Task: estimate the r2SCAN+rVV10 result for the band of the Si-H stretch of SiH bonded to Ge and two Si (one mode per cell) at the reacting site after the step SiH2Cl* → SiH* + HCl(g) (at two bonded surface atoms (Ge-SiH2Cl and Ge-H)) on otherwise H-covered Si(110) (1.3 nm² cell) (remark: the product may have lower forms).
Answer: average interatomic distance in the bonds that stretch 1.495 Å and Cartesian force constant of the bonded pair projected onto the bond axis 15.8 eV/Å²

Q: What does r2SCAN+rVV10 with PBEsol's Born charges and ε∞ give for perovskite SrTiO₃ with 1 Sc and 1 Nb both substituting for Ti per 8 formula units (0 K clamped monodomain response, lowest-energy atomic arrangement found, zero-stress geometry in P1, axes apc ≤ bpc ≤ cpc) (remark: this method missed its lab check; a very soft mode makes the permittivity uncertain along one axis; functionals disagree over twofold along one direction; functionals give different space groups; the cell is polar, so this may be a frozen ferroelectric's response; omits the quantum motion that keeps real SrTiO3 non-polar)?
A: The mean zero-frequency dielectric permittivity ε(0) is 187, the static εr (E ∥ a) is 79.2, the total (electronic + ionic) dielectric constant along b is 249 and the c-axis static dielectric constant is 232.

Q: What does PW6B95-D3(BJ)//ωB97X-D3(BJ) give for the gas-phase reaction Al(CH3CH(CH3)O)(CH3)2 + cyclo[OSiH2OSiH2OSiH2] → Al(OSiH2OSiH2OSiH2OCH(CH3)2)(CH3)2 (second reactant: a molecular model of a siloxane ring of three Si; surface modeled: silica) (remark: not checked against measurements; the new group bends back onto the metal, which a surface may not allow; the bond is only partly broken in the product)?
A: The ΔH of reaction at 298 K is -126.4 kJ/mol.

Task: estimate the r²SCAN result for N on O's site in a stack of amorphous SiO₂ between Mo(110) electrodes with 1.8 more O per nm² (at interface 1, 1.5 Å away from the last atomic plane of the electrode, bonded to 2×Mo and 1×Si, 8.9×10¹³ cm⁻²) (remark: one site in one model).
Answer: electron transfer to the electrode from the defect (QTAIM/Bader), number of electrons -0.36, shortest bond distance from the N atom, to a neighboring Si 1.74 Å and QTAIM atomic charge of N -1.83 e

Task: estimate the DD-r2SCAN result for Cu on Si's site in 4H-SiC (P63mc) (on the hexagonal site of Si, net spin 1 μB at charge -2 and 0 μB at charge -3) (remark: such values missed their lab check).
Answer: Franck–Condon relaxation energy in charge state -2 after a vertical transition from charge state -3 0.26 eV, Huang-Rhys parameter for charge state -2, from the relaxed geometry of charge state -3 3.1, effective harmonic phonon energy of the q = -2 potential energy curve in the -2/-3 configuration coordinate diagram 73 meV, Franck–Condon relaxation energy in charge state -3 after a vertical transition from charge state -2 0.26 eV, Huang-Rhys parameter for charge state -3, from the relaxed geometry of charge state -2 3.0 and effective harmonic phonon energy of the q = -3 potential energy curve in the -2/-3 configuration coordinate diagram 74 meV

Q: What does r²SCAN give for an O atom (bonded to 1 In, 1 Ga and 2 Zn; 3.86 Å from the defect) at interstitial H (charge -1; as H on metal; nearest metals Zn at 1.7 Å, In at 2.0 Å, Zn at 2.1 Å, Ga at 2.7 Å and Ga at 3.4 Å) in amorphous InGaZnO₄ generated with a cooling rate of 270 K/ps (remark: not checked against measurements; a learned potential made the glass; usually not the lowest form at this charge; without the cell's charged background, about 0.2 eV higher per unit of positive charge; with the core hole its sign may differ)?
A: The O 1s binding energy shift in the initial-state approximation, relative to the O mean in the pristine film is 0.18 eV and the initial-state contribution to the O 1s binding energy shift, referenced to the same atom with no defect present is 0.03 eV.

Task: estimate the PBE0-D3(BJ)//ωB97X-D3(BJ) result for the gas-phase electron-impact dissociative ionization InH₃(CO) + e⁻ → InH₃⁺ (weakly bound complex) + CO + 2e⁻ (remark: not checked against measurements).
Answer: thermodynamic threshold energy at 0 K 9.71 eV

Q: What does harmonic transition-state theory on rev-vdW-DF2 give for the surface reaction SiHCl₂_ads → SiHCl_ads + Cl_ads on CoSi₂(110), Co/Si termination (remark: this method missed its lab check on barriers)?
A: The lg(k_fwd/s⁻¹) at 200 °C is 9.8, the lg(k_fwd/s⁻¹) at 300 °C is 10.4, the lg(k_fwd/s⁻¹) at 400 °C is 10.7 and the log10(k_rev/s⁻¹) at 300 °C, per site at unit coverages is 10.0.

Q: What does RPBE give for N₂H₄ adsorbed on the clean W(110) surface (molecular adsorption, coverage 0.88 nm⁻²)?
A: The length of the shortest adsorbate-to-surface N-W bond is 2.33 Å.

Task: estimate the PBEsol on rescaled r2SCAN geometries result for a freestanding 0.32-nm-thick (11-20)-oriented thin film of dipalladium silicide (Pd₂Si) (P-62m) (asymmetrically terminated film of 5 atomic planes, Pd outermost on the top side, with the next Pd plane 0.44 Å below the cut) (remark: not checked against measurements).
Answer: formation energy per atom relative to the parent bulk crystal at 0 K 0.935 eV/atom and (E − E_bulk)/A at 0 K (A the nominal surface area) 1.74 J m⁻²

Q: What does r2SCAN ΔSCF on HSE06 geometries give for an added F atom (bonded to 2 Hf at 2.04 to 2.11 Å with an angle of 131°; 2.4 Å into the amorphous HfO2 from the interface) at an O vacancy with added 2 F (charge 0; 0.8 Å into the amorphous HfO2 from the interface) in a stack of amorphous HfO2 on amorphous InGaZnO4 (remark: atoms' shifts narrowly missed their lab check; one small model of the interface; includes a wider rearrangement of the stack; atoms move off their sites)?
A: The F 1s core level to amorphous InGaZnO₄ VBM energy separation (calibrated to one measured peak) is 682.79 eV.

Task: estimate the r2SCAN + Boltzmann transport with a constant relaxation time result for CaAuIn (Pnma) (structure optimized with r2SCAN, axes chosen so that c > a > b) (remark: this method missed its lab check on Hall coefficients for a constant mean free path).
Answer: low-field ordinary Hall constant at 295 K for a field applied along the a direction (positive if hole-like) 3.75 ×10⁻¹⁰ m³/C, weak-field ordinary Hall coefficient at 295 K with the magnetic field along the b axis -5.62 ×10⁻¹⁰ m³/C, ordinary Hall coefficient R0 in the low-field limit (T = 295 K, H ∥ c, negative for electrons) -2.91 ×10⁻¹⁰ m³/C and directionally averaged low-field Hall coefficient R0 at T = 295 K -1.59 ×10⁻¹⁰ m³/C

Q: What does HSE06 on r2SCAN+rVV10 geometries give for wurtzite-type AlN with zinc substituted on 25% and zirconium on 25% of the cation sites (zero external stress, single Al₂₄Zn₁₂Zr₁₂N₄₈ SQS cell, concerted ferroelectric switching via layered hexagonal geometry)?
A: The calculated electronic band gap (at the transition state) is 1.84 eV.

Task: estimate the r²SCAN result for an O atom (bonded to 2 Ga and 1 Zn; 3.73 Å from the defect) at an O vacancy holding one H (charge +1; as H on metal; the missing O was bonded to 2 Ga and 2 Zn; nearest metals Ga at 1.9 Å, Zn at 2.0 Å, Zn at 2.3 Å, Ga at 2.4 Å and Ga at 3.2 Å) in a-Ga-Zn-O (cation ratio Ga:Zn = 5:1) (remark: such values missed their lab check; a learned potential made the glass).
Answer: oxygen-17 quadrupolar coupling C_Q 5.84 MHz and quadrupolar asymmetry 0.57

Q: What does B2GP-PLYP-D3(BJ)//ωB97X-D3(BJ) give for the gas-phase ion-pair formation e⁻ + SiCl3(NMe2) → SiCl2(NMe2)⁺ + Cl⁻ + e⁻ (remark: not checked against measurements)?
A: The thermodynamic threshold energy at 0 K is 7.74 eV.

Task: estimate the ωB97M-V//ωB97X-D3(BJ) result for the gas-phase DEA reaction PtF₆ + e⁻ → PtF₅⁻ + F (remark: not checked against measurements; far from the other functionals).
Answer: thermodynamic threshold energy at 0 K -4.00 eV

Q: What does transition-state theory on HSE06-D3(BJ)//r2SCAN+rVV10 give for the reaction [C2H3O2]* + WF6 → F* + [C2H3O2]WF5* at a full inhibitor layer of acetic acid (bound by AcOH + OH* → C2H3O2* + H2O; 5.4 per nm²), less one molecule per cell, on amorphous Al2O3 with 7.2 OH per nm² (1.11 nm² cell, gas at 10 Pa) (remark: not checked against measurements; one patch of a glass that a learned potential made; the product can fall back, so it assumes a further step that takes 1 s; the reference layer relaxed to a lower form; the slab has a lower form; with estimated vibrations)?
A: The lg(r_net / s⁻¹) per site, competing pathways excluded, T = 250 °C is -14.0, the lg(r_net / s⁻¹) per site, competing pathways excluded, T = 400 °C is -13.8 and the lg(r_net / s⁻¹) per site, competing pathways excluded, T = 550 °C is -13.7.

Q: What does r²SCAN give for an O atom (bonded to 3 Ga; 3.38 Å from the defect) at an O vacancy (charge +2; the missing O was bonded to 1 In and 2 Ga; nearest metals Ga at 2.0 Å, In at 2.4 Å, Ga at 2.5 Å, Ga at 3.4 Å and Ga at 3.7 Å) in amorphous In-Ga oxide (In:Ga = 1:5) (remark: not checked against measurements; a learned potential made the glass; the structure isn't a minimum in HSE06; includes a lasting rearrangement of the glass; without the cell's charged background, about 0.2 eV higher per unit of positive charge; with the core hole its sign may differ)?
A: The O 1s binding energy shift in the initial-state approximation, relative to the O mean in the pristine film is 0.21 eV and the initial-state contribution to the O 1s binding energy shift, referenced to the same atom with no defect present is 0.47 eV.

Task: estimate the r2SCAN+rVV10//rev-vdW-DF2 result for CH₃CH* dissociation into CH₃* and CH* on Ir(211) (remark: the same calculation in rev-vdW-DF2 missed its lab check).
Answer: intrinsic activation energy of the surface step, from the adsorbed reactant 0.94 eV

Task: estimate the transition-state theory on ωB97M-V//r2SCAN+rVV10 result for the reaction O-Mo(NtBu)2(NMe2)* + H2S → O-Mo(NtBu)2(SH)* + HNMe2 (co-reactant's ligand exchange; following O-H* + Mo(NtBu)2(NMe2)2 → O-Mo(NtBu)2(NMe2)* + HNMe2; the grafted Mo is bonded to one O of the surface) on α-cristobalite SiO₂(101) surface with a single-silanol density of 4.9 nm⁻² (surface supercell of 1.63 nm²) (remark: r2SCAN+rVV10 missed its lab check on barriers; the products lie above the transition state).
Answer: log₁₀ of the rate of crossing the barrier from the gas, per free site, in s⁻¹, at p = 1 Torr and T = 100 °C 2.0, log₁₀ of the rate of crossing the barrier from the gas, per free site, in s⁻¹, at p = 1 Torr and T = 200 °C 1.9, log₁₀ of the rate of crossing the barrier from the gas, per free site, in s⁻¹, at p = 1 Torr and T = 300 °C 1.9, log₁₀ of the rate of crossing the barrier from the gas, per free site, in s⁻¹, at p = 1 Torr and T = 400 °C 1.9, log10[k(100 °C)/s⁻¹], starting from an intermediate 2.9 and log10[k(200 °C)/s⁻¹], starting from an intermediate 4.8

Task: estimate the scalar-relativistic r2SCAN result for the Co–Au pair (neutral atoms, isolated) (most stable electronic state found).
Answer: E_HOMO at R = 1.4 Å -3.90 eV, E_HOMO at R = 1.5 Å -4.06 eV, E_HOMO at R = 1.6 Å -3.88 eV, E_HOMO at R = 1.8 Å -3.84 eV, E_HOMO at R = 2 Å -3.99 eV and E_HOMO at R = 2.2 Å -4.14 eV

Task: estimate the LAK on r2SCAN geometries result for an In atom (neighbours O at 2.08, 2.13, 2.19 and 2.22 Å; H at 1.80 Å; nearest metal Zn at 3.04 Å; 1.8 Å from the defect) at an O vacancy holding one H (charge +1; as H on metal; the missing O was bonded to 2 In, 1 Ga and 1 Zn; nearest metals In at 2.1 Å, Ga at 2.1 Å, In at 2.2 Å, Zn at 2.4 Å and Zn at 3.4 Å) in a-InGaZnO (In:Ga:Zn = 4:1:1) (remark: such values missed their lab check, which had only other elements; a learned potential made the glass).
Answer: C_Q(¹¹⁵In) 358 MHz and quadrupolar asymmetry 0.64

Q: What does scalar-relativistic LDA give for an isolated pair of neutral V and Rb atoms (lowest electronic state found, relative to the separate atoms) (remark: not checked against measurements)?
A: The energy relative to the separated atoms at R = 2 Å is 1.123 eV, the energy relative to the separated atoms at R = 2.2 Å is 0.205 eV, the energy relative to the separated atoms at R = 2.4 Å is -0.326 eV, the energy relative to the separated atoms at R = 2.6 Å is -0.726 eV and the energy relative to the separated atoms at R = 2.8 Å is -0.951 eV.

Q: What does RPBE//rev-vdW-DF2 give for MoOI₃ on O/Mo(110) at an O precoverage of 8.0 atoms/nm² (A = 1.12 nm²) (remark: the same calculation in rev-vdW-DF2 missed its lab check on clean surfaces; the layer rearranges into a higher form than its reference, and a lower one may exist; an adsorbed state may be short-lived)?
A: The change in E_ads with respect to the pristine surface (positive = less strongly bound) is 2.64 eV.

Task: estimate the r2SCAN+rVV10 result for a loss peak (mostly the bend of NH bonded to two Si) in the infrared difference spectrum (after less before, reacting groups only, field normal to the surface, 20 cm-1 line width) of the step N-H* + MoF6 → N-MoF5* + HF on NH₂/NH-terminated β-Si₃N₄(0001) (6.0 NH₂ nm⁻², 6.0 NH nm⁻²) (simulation cell of 1.5 nm²) (remark: not checked against measurements; the product may have lower forms).
Answer: integrated IR intensity of a single line as high as the loss peak, per cell 24 km/mol

Task: estimate the r2SCAN+rVV10 result for w-AlN with 6.25% Zr and 2.08% compensating vacancies on the cation sublattice (zero pressure, one Al₄₄Zr₃N₄₈ SQS).
Answer: average Born effective charge of Al perpendicular to the c axis 2.57 e, average Born effective charge of Al, ∥ c 2.73 e, average Born effective charge of Zr perpendicular to the c axis 3.72 e, average Born effective charge of Zr, ∥ c 4.24 e, average Born effective charge of N perpendicular to the c axis -2.59 e and average Born effective charge of N, ∥ c -2.77 e

Q: What does CCSD(T)//ωB97X-D3(BJ) give for the fragmentation of an isolated Se(SiH₃)Cl molecule into SeCl⁻ and SiH₃ upon electron attachment (remark: not checked against measurements)?
A: The thermodynamic threshold energy at 0 K is 0.54 eV.

Task: estimate the PBEsol result for polar orthorhombic HfO₂ (S.G. 29, Pca21), 3.12% O site vacancies, uncompensated ((001)-oriented film, 0% biaxial strain, Hf₃₂O₆₂ supercell) (remark: not checked against measurements).
Answer: one third of the trace of the static dielectric tensor at fixed strain 22.5, ε⊥ (static, normal to the film plane, fixed strain) 22.4, mean high-frequency relative permittivity 5.54, static relative permittivity εr along the long axis a at constant strain 20.3, κ along b (static, fixed strain) 24.9 and static relative permittivity εr along the polar c-axis at constant strain 22.4

Q: What does r2SCAN+rVV10 give for rock-salt AlN co-doped with 16.7 at.% Be and 16.7 at.% Hf (cation basis) (zero pressure, one Al₃₂Be₈Hf₈N₄₈ SQS) (remark: not checked against measurements)?
A: The a-axis length is 4.147 Å.

Task: estimate the transition-state theory on PBE0-D3(BJ) result for the gas-phase reaction IrF6 + NH3 → IrF5(NH2) + HF (remark: not checked against measurements; the barrier from the reactants' complex may be much higher).
Answer: lg(k′/s⁻¹) at 200 °C and 100 Pa coreactant partial pressure, pseudo-first-order -5.9, lg(k′/s⁻¹) at 300 °C and 100 Pa coreactant partial pressure, pseudo-first-order -3.9 and lg(k′/s⁻¹) at 400 °C and 100 Pa coreactant partial pressure, pseudo-first-order -2.5

Q: What does ωB97X-D3(BJ) give for gaseous HfCl4⁻ (doublet, anion of: hafnium tetrachloride)?
A: The zero-point energy EZP is 0.107 eV, the lowest harmonic frequency is 61 1/cm and the maximum harmonic wavenumber ν̃_max is 328 1/cm.

Q: What does scalar-relativistic r2SCAN give for the S–Kr pair (neutral atoms, isolated) (lowest-energy spin-unrestricted solution found)?
A: The net unpaired electron count at an internuclear distance of 0.2 Å is 2, the net unpaired electron count at an internuclear distance of 0.25 Å is 2, the net unpaired electron count at an internuclear distance of 0.3 Å is 2, the net unpaired electron count at an internuclear distance of 0.35 Å is 2, the net unpaired electron count at an internuclear distance of 0.4 Å is 2 and the net unpaired electron count at an internuclear distance of 0.45 Å is 2.